DFT results

r2SCAN meta-GGA predicts that a Hf–vacancy defect pair (Hf_Si–V_O) in quartz (SiO2) [P3_221, trigonal] (spin magnetic moments of 0 and 1 μB in charge states +2 and +1, respectively, metastable in charge state +2) (remark: a lower electronic state was found; one charge is never the lowest (negative U); one vibration describes it poorly; such barriers missed their lab check, and real ones can be far lower) has a Marcus barrier for electron capture in charge state +2 of 0.28 eV, a classical barrier to hole trapping by the defect in charge state +1, from configuration-coordinate curves of 0.29 eV and a ΔEb for h⁺ capture (Marcus), initial charge state +1 of 0.01 eV.
r²SCAN+rVV10//rev-vdW-DF2 gives the decomposition step of surface-bound cyclic CH2CH2CH2CH2CH2 to cyclic CH2CH2CH2CH2CH plus adsorbed H on Al/Co-terminated CoAl(110) (remark: the same calculation in rev-vdW-DF2 missed its lab check; the slab's lower magnetic state isn't used) an ETS − EIS, with the adsorbed reactant as initial state of 0.65 eV and a TS energy vs. gas-phase reactant of 0.02 eV.
r²SCAN with a full core hole predicts that an O atom (neighbours Ga at 1.86 Å (which has 4 O), Zn at 1.99 Å (4 O), Zn at 2.00 Å (5 O), In at 2.42 Å (6 O); 2.08 Å from the defect) at an O vacancy (charge +2; the missing O was bonded to 2 In and 2 Zn; nearest metals Zn at 2.3 Å, In at 2.4 Å, Zn at 2.5 Å, In at 2.6 Å and Zn at 3.0 Å) in a-InGaZnO (In:Ga:Zn = 5:1:6) (1 eV line broadening, absolute energy scale set by the measured peak of ZnO) (remark: such values missed their lab check; a learned potential made the glass) has an O K-edge onset energy (σ = 0.25 Mb) of 532.19 eV, an O K-edge XAS centroid (528–548 eV) of 538.88 eV, a photon energy of the 1st of 4 absorption maxima at the oxygen K edge of 534.7 eV, an O K-edge XAS peak position (peak 2 of 4) of 537.7 eV, an oxygen K-edge NEXAFS peak position (3rd peak out of 4) of 539.7 eV and an oxygen K-edge absorption peak energy (4th of 4 peaks) of 543.9 eV.
RPBE//r²SCAN+rVV10 predicts that the reaction Hf(hfac)2* + F* + Hhfac(g) → Hf(hfac)3* + HF(g) at a top Hf atom (originally bonded to 6 F) on (100) facet of HfF4 (in-plane supercell area: 1.52 nm2) (remark: not checked against measurements; a state may be metastable; crowded by its periodic images) has an energy change on ligand uptake of 2.77 eV.
rev-vdW-DF2 gives *CH3C(CH3)NC(CH3)NC(CH2)CH2 → *CH3C(CH2)NC(CH3)NC(CH2)CH2 + *H over Cu(111) (remark: this method missed its lab check) an ETS − EIS, with the adsorbed reactant as initial state of 0.67 eV.
scalar-relativistic PBE0 predicts that the isolated neutral N–Cu diatomic system (lowest electronic state found, relative to the separated-atom limit) (remark: not checked against measurements) has an interatomic potential at 0.125 Å of 9779.6 eV, an interatomic potential at 0.15 Å of 7064.6 eV, an interatomic potential at 0.2 Å of 3998.7 eV, an interatomic potential at 0.25 Å of 2470.8 eV, an interatomic potential at 0.3 Å of 1641.1 eV and an interatomic potential at 0.35 Å of 1146.1 eV.
harmonic transition-state theory on rev-vdW-DF2 predicts that *SiCH3 → *CH3 + *Si over Ir(111) (remark: this method missed its lab check on barriers) has a log10 of the forward rate coefficient in s⁻¹ at 200 °C of -2.6, a log10 of the forward rate coefficient in s⁻¹ at 300 °C of 0.0, a log10 of the forward rate coefficient in s⁻¹ at 400 °C of 1.9 and a log10(k_rev/s⁻¹) at 300 °C, per site at unit coverages of 6.2.
LAK + Boltzmann transport with a constant mean free path predicts that Hf2Ga3 [Fdd2, orthorhombic] (geometry optimized at the r²SCAN level, axis convention c < a < b) (remark: not checked against measurements) has a Δρ⊥/ρ0 (orbital, averaged over three axes, Bλ = 100 T·nm) of 1.4 %, a Δρ⊥/ρ0 (orbital, averaged over three axes, Bλ = 1000 T·nm) of 37 %, an orbital LMR at B × MFP = 100 T nm (mean of three axes) of 0.51 % and an orbital LMR at B × MFP = 1000 T nm (mean of three axes) of 14 %.